{"compound": "NaTlF4", "space_group": "P4/mmm, tetragonal", "method": "the Bethe-Salpeter equation (on r2SCAN's bands)", "first bright exciton's total oscillator strength [per nm³]": 2.91, "E(S_1) − E(T_1) [meV]": 142.5, "first bright exciton's oscillator strength in its most strongly absorbed polarisation [per nm³]": 4.4, "E_b^BSE (lowest singlet exciton) [eV]": 1.006, "splitting between the lowest singlet and the lowest bright exciton [meV]": 527}